First-principles data

r²SCAN ΔSCF run on wurtzite GaN [P63mc], Be on Ga's site next to F on N's site, charge +1, atom: Be with 3 N at 1.70 to 1.71 Å, part of the defect (remark: such values missed their lab check, which had only other elements; functionals differ on Be's initial-state shifts) finished: initial-state Be 1s binding-energy shift with respect to the Be_Ga defect with charge -1 = 0.77 eV, Be 1s XPS shift due to final-state effects (referenced to beryllium substituting for gallium in the -1 charge state) = 0.30 eV